Computed values

amorphous HfO2 with 6.7 OH per nm², band of the bend of OH bonded to two Hf (the highest in wavenumber of 5 such; one mode per cell) at the reacting site before the step O-HfCl3* + H2O → O-HfCl2(OH)* + HCl (earlier: HfCl4 binds at O-H and loses Cl as HCl), 1.2 nm² cell; r2SCAN+rVV10 (remark: such values missed their lab check in r2SCAN+rVV10; one small patch, and a learned potential made the glass); harmonic frequency 1320 1/cm; harmonic frequency with H replaced by D 955 1/cm
clean Ge(001)-(2×1) surface, reaction AsH2C(CH3)3(g) → AsHC(CH3)3* + H* (dissociative adsorption; AsHC(CH3)3 goes to the Ge atom and H to the Sn atom) at the two atoms of one dimer (bare Ge and bare Sn), 2.56 nm² slab cell; transition-state theory on rev-vdW-DF2//r2SCAN+rVV10 (remark: r2SCAN+rVV10 missed its lab check on barriers); log10(k/s⁻¹) from the adsorbed state at 300 °C 5.4; log10(k/s⁻¹) from the adsorbed state at 400 °C 6.5; log10(k/s⁻¹) from the adsorbed state at 500 °C 7.3
ligand redistribution HfH2F2(g) + SiH4(g) → HfH3F(g) + SiH3F(g); transition-state theory with Eckart tunneling on PBE0-D3(BJ)//ωB97X-D3(BJ) (remark: not checked against measurements); base-10 logarithm of the limiting high-pressure rate constant k∞ in cm³ molecule⁻¹ s⁻¹ at 100 °C -27.4; base-10 logarithm of the limiting high-pressure rate constant k∞ in cm³ molecule⁻¹ s⁻¹ at 200 °C -24.4; base-10 logarithm of the limiting high-pressure rate constant k∞ in cm³ molecule⁻¹ s⁻¹ at 300 °C -22.5; base-10 logarithm of the limiting high-pressure rate constant k∞ in cm³ molecule⁻¹ s⁻¹ at 400 °C -21.1
Al2SbAs (space group P-4m2), Te_As, ordered alloy; DD-RSH-CAM + a hydrogenic model with r2SCAN's band mass (remark: spin-orbit coupling matters here, and is left out; this method missed its lab check); (0/+) level relative to the valence band maximum 1.40 eV; (0/+) level's depth below the conduction band minimum 0.02 eV
HfZrO4 (space group Pc), Sc_Hf-Sr_Hf, polar orthorhombic phase, Hf and Zr in alternate (001) planes, charge 0, spin 1/2, about C1 symmetry, nucleus: O with 1 O at 2.08 Å, 1 Hf at 2.10 Å, 1 Zr at 2.12 Å and 1 Sr at 2.32 Å, with the most spin; HSE06 (remark: a lower, rearranged state exists); principal component of A(¹⁷O) with the smallest absolute value 40.4 MHz; ¹⁷O A-tensor eigenvalue of intermediate magnitude 41.3 MHz; principal component of A(¹⁷O) with the largest absolute value -253 MHz; core-polarisation term of the isotropic ¹⁷O HFCC 84.3 MHz
alpha-Al2O3, Hf_Al, charge state -1; PBEsol; Hf–O distance to the 3 nearest O neighbors 2.01 Å; Hf–O stretching force constant for the 3 nearest O neighbors 13.2 eV/Å²; d(Hf–O) for the 4th–6th nearest O atoms 2.21 Å; radial spring constant between hafnium and the 4th to 6th closest oxygen atoms 4.3 eV/Å²
a single Ag adatom on W(110) under 3% of biaxial compression; r2SCAN+rVV10 (remark: not checked against measurements); minimum activation energy for surface diffusion by hopping 0.204 eV
HfCl3(C2H4)⁺ + Cl + 2e⁻ channel in electron ionization of gaseous HfCl4(C2H4); CCSD(T)//ωB97X-D3(BJ) (remark: not checked against measurements); 0 K thermochemical limit for the reaction 11.26 eV
Rh (space group Fm-3m), atomic C_ads on the (111) face, non-reconstructed (332) vicinal, 12.3 Å terraces separated by close-packed type-B steps with triangular microfacets, C at the step in 1-fold coordination with edge Rh, C–C spacing 8.0 Å along the step; PBEsol (remark: not checked against measurements; on a coarse k-mesh; may be a saddle); relative energy (lowest-energy step site set to zero) 2.36 eV
bare β-Ga2O3(010), ordered monolayer of the thiol C4H10S (R-SH → RS* + H*, R = butyl, H* on a surface anion), grafting density 2.91 molecules/nm², 2 per simulation cell; BEEF-vdW on rev-vdW-DF2 geometries (remark: this kind of calculation missed its lab check; such changes were mostly too negative); Φ_coated − Φ_uncoated (step in E_vac at zero band bending) -1.08 eV
Al(CH₃CH(CH₂)CH₃)2Cp adsorbate on the (110) face of RuAl terminated by aluminum and ruthenium; rev-vdW-DF2 (remark: this method missed its lab check; an adsorbate's ring lies on the surface, and has nearly left its metal); formation energy E_f with respect to Al(CH3CH(CH2)CH3)2Cp(g) -3.45 eV; ΔEf (vs. Al(s), CH4(g), H2(g)) 7.45 eV
periclase (MgO), Hg_Mg, charge -1, spin 1/2, about Oh symmetry, nucleus: Mg with 6 O at 2.10 to 2.11 Å, 5.15 Å from the atom with the most spin, mean of 24 alike; PBEsol on HSE06 geometries; ²⁵Mg quadrupolar coupling constant CQ 0.43 MHz; site spin magnetisation (Voronoi-cell integration) 0.001 electrons
amorphous Ga-Zn oxide (Ga:Zn = 2:1), O atom (bonded to 2 Ga and 1 Zn at 1.83 to 1.94 Å), defect-free, quenched sample 6; r2SCAN (remark: such values missed their lab check; a learned potential made the glass); ¹⁷O QCC (C_Q) 5.64 MHz; EFG asymmetry parameter η 0.15
the reaction AlH2(Me-amd)* → AlH2* + Me-amd* on Al-terminated NiAl(100), Me-amd: N,N'-dimethylacetamidinate; harmonic transition-state theory on r2SCAN+rVV10//rev-vdW-DF2 (remark: the same calculation in rev-vdW-DF2 missed its lab check on barriers; the barrier may be far too high, as the path may not begin at the reactant's lowest pose); lg(k_fwd/s⁻¹) at 200 °C 4.4; lg(k_fwd/s⁻¹) at 300 °C 6.1; lg(k_fwd/s⁻¹) at 400 °C 7.3; log10 of the reverse rate constant in s⁻¹ at 300 °C, per site at unit coverages 7.2; common logarithm of the reaction probability per molecule striking the surface from the gas at 300 °C 0.0
α-cristobalite SiO2(101) with 4.9 single silanols per nm², band of the bend of OH bonded to Si (mixed with the Si-O stretch of OH bonded to Si; motion of the slab's own bonds; the higher in wavenumber of 2 such; one mode per cell) at the reacting site after the step O-SiMe3* + [AlMe2(OiPr)]2 → O-Al2Me3(OiPr)2* + SiMe4 (earlier: SiMe3(NMe2) binds at O-H and loses NMe2 as HNMe2), 1.6 nm² cell; PBEsol (remark: not checked against measurements; the product may have lower forms; rough, from few k-points); in-plane infrared intensity Ix + Iy per cell 100 km/mol
zincblende GaP (space group F-43m), Rh_Ga, charge state +2; r2SCAN; average Bader charge of 4 P atoms 2.3 Å from the defect center -0.50 e; average Bader charge of 3 Ga atoms 3.8 Å from the defect center 0.78 e; average Bader charge of 9 Ga atoms 3.9 Å from the defect center 0.78 e
the reaction SiH3N(CH3)2* → SiH2N(CH3)2* + H* on Si-terminated IrSi(011) (axes b < a < c) precovered with 2.5 CH2CHCH2 per nm², 1.57 nm² cell; optB88-vdW//rev-vdW-DF2 (remark: the same calculation in rev-vdW-DF2 missed its lab check on clean surfaces' barriers; the layer rearranges into a higher form than its reference, and a lower one may exist; any barrier to entering the layer is left out); apparent activation energy relative to the gas-phase reactant -0.33 eV
amorphous 1:1:2 indium-gallium-zinc oxide, In atom (bonded to 5 O; to 6 O without the defect; 2.33 Å from the defect) at an O vacancy (charge +2; the missing O was bonded to 2 In and 1 Ga; nearest metals In at 2.3 Å, In at 2.3 Å, Ga at 3.2 Å, Ga at 3.3 Å and Ga at 3.3 Å); r2SCAN (remark: such values missed their lab check, which had only other elements; a learned potential made the glass; includes a lasting rearrangement of the glass); C_Q (e²qQ/h) of ¹¹⁵In 292 MHz; EFG asymmetry parameter η 0.62
reaction of Si(OH)3-NHSi(OH)3 (Si3N4 cluster model) with two HF in water to break the Si–N bond, associative reaction path, 1 M etchant as a preformed complex, 3 added explicit waters; r2SCAN-D4/SMD//B3LYP-D4 (remark: this method missed its lab check; ωB97M-V's Si-N barriers are far below those from measured etch rates); ΔG‡ at 25 °C (maximum rise in G from the reactants or any prior minimum) 22.1 kJ/mol; log10 k (Eyring, per bond, k in s⁻¹, 25 °C, 1 M preassociated etchant) 8.9
bixbyite In2O3, Ir_In, In site type: 6 × O at mean 2.18 Å, spin polarization 1 μB at q = +1 and 0 μB at q = 0; HISS (remark: such values missed their lab check); Franck–Condon shift dFC in charge state +1, from the geometry of charge state 0 0.80 eV; Huang-Rhys parameter for charge state +1, from the relaxed geometry of charge state 0 14; accepting-mode phonon energy ħΩ for charge state +1, along the +1/0 configuration coordinate 51 meV; Franck–Condon shift dFC in charge state 0, from the geometry of charge state +1 0.81 eV; Huang-Rhys parameter for charge state 0, from the relaxed geometry of charge state +1 15; accepting-mode phonon energy ħΩ for charge state 0, along the +1/0 configuration coordinate 50 meV
amorphous indium gallium oxide with an atomic In:Ga ratio of 3:1, O atom (of those within 4 Å) whose 1s level changes most at an O vacancy (charge 0); LAK with a full core hole on r2SCAN geometries (remark: such values missed their lab check; a learned potential made the glass; some sites may ionize in a larger cell; some sites aren't minima in HSE06; some sites include a lasting rearrangement of the glass); O K-edge absorption centroid (528–548 eV, 1 eV broadening, calibrated to the measured ZnO peak, maximum over 28 sites) 539.16 eV; 1σ scatter in the centre of gravity of the oxygen K-edge absorption among 28 sites 0.36 eV; center of gravity of the O K-edge absorption between 528 and 548 eV, averaged over the 10 sites with 2 In and 1 Ga nearest neighbors (1 eV broadening, calibrated against the experimental ZnO peak) 538.34 eV; center of gravity of the O K-edge absorption between 528 and 548 eV, averaged over the 3 sites with 2 In and 2 Ga nearest neighbors (1 eV broadening, calibrated against the experimental ZnO peak) 538.54 eV; center of gravity of the O K-edge absorption between 528 and 548 eV, averaged over the 3 sites with 3 In and 1 Ga nearest neighbors (1 eV broadening, calibrated against the experimental ZnO peak) 538.15 eV
MgF2 (space group P42/mnm), rutile-type structure, in tension along [110], other stresses relaxed; r2SCAN (remark: past the first instability in r2SCAN); minimum eigenvalue of the acoustic tensor at 10% tensile strain 20.7 GPa; minimum eigenvalue of the acoustic tensor at 12.5% tensile strain 19.0 GPa
reaction AlH(CH3)2I* + Cu* → Al(CH3)2I* + CuH* on Al/Cu-terminated θ-CuAl2(101); optB88-vdW//rev-vdW-DF2 (remark: this method puts whole depositions too far uphill; a bond is so stretched that an adsorbate may be little more than its pieces; an adsorbate has partly split); reaction energy with each species adsorbed separately 0.17 eV
amorphous 10:1:1 indium-gallium-zinc oxide, In atom (bonded to 6 O; 2.73 Å from the defect) at two interstitial H from a split H2 (charge 0; as one H on metal and a hydroxyl; the metals nearest to either H are In at 1.9 Å, In at 2.0 Å, In at 2.5 Å, In at 2.6 Å and In at 2.7 Å); r2SCAN (remark: such values missed their lab check, which had only other elements; a learned potential made the glass); C_Q (e²qQ/h) of ¹¹⁵In 234 MHz; EFG asymmetry parameter η 0.73